ordered Mg$_{0.2}$Cd$_{0.4}$Hg$_{0.4}$Se [I$\bar{4}$m2] by vdW-DF -> enthalpy of formation -0.7 eV/atom
Lu$_{2}$Al$_{2}$GaN$_{5}$ [R$\bar{3}$m] by DFT-r2SCAN -> theoretical density 8.575 g/cm^3, average nearest-neighbor distance 2.161 Å, a-axis lattice constant 3.115 Å, c lattice constant 37.58 Å, mean distance between the aluminum site and the 6 closest atoms 2.127 Å
La$_{7}$In [Fm$\bar{3}$m] by WC -> mean density of states in a window of roughly ±0.2 eV centred on E$_{F}$ 1.410 states/eV per atom
Hf$_{2}$Ta$_{2}$CN$_{3}$ [P4mm] by DFT-r2SCAN -> theoretical density 14.26 g/cm^3, average nearest-neighbor distance 2.200 Å, a-axis lattice constant 3.159 Å, c lattice constant 9.022 Å, mean distance between the tantalum site and the 6 closest atoms 2.241 Å
InScGaY2N5 [Cm] by DFT-PBEsol -> CBM effective mass 0.33 m₀
ordered PdS$_{0.5}$Se$_{0.5}$ [P$\bar{4}$m2] by PET-OMAD-S (machine-learned potential) -> Voigt–Reuss–Hill shear modulus 12.48 GPa, isotropic Young's modulus in the Voigt–Reuss–Hill (VRH) scheme 35.83 GPa, elastic stiffness c11 116.8 GPa, elastic stiffness c12 49.88 GPa, elastic stiffness c13 104.4 GPa, elastic stiffness c33 208.3 GPa
KRbLaYTeS3 [Pm] by DFT-PBEsol -> enthalpy of formation -1.8 eV/atom
ordered In$_{0.8}$Al$_{0.2}$P [R3m] by PET-OMAD-S (machine-learned potential) -> minimum optical phonon frequency ω$_{min}$ at the Γ point (imaginary modes negative) 39.65 cm^-1, average κ$_{L}$ at 300 K 28.83 W/(m K), lattice thermal conductivity κ$_{⊥}$ (normal to c) at 300 K 32.56 W/(m K), isotopically pure lattice thermal conductivity κ$_{pure}$ at 300 K, averaged over x, y and z 28.94 W/(m K)